Computed values

With r²SCAN+U, we obtain for tetragonal RhFeMgO<sub>4</sub> in P4<sub>1</sub>22, tetragonal an E<sub>form</sub> of -1.84 eV per atom.